Within PBE+D3(BJ), Bi5SbSe4Te5 [Cm] is found to have a unit-cell parameter a of 22.12 Å, a b lattice parameter of 4.260 Å, a unit cell dimension c of 10.98 Å, a density ρ of 7.590 g/cm3, a nearest-neighbor distance averaged over all atoms of 2.959 Å and a lattice angle β of the conventional cell of 116.3 degrees.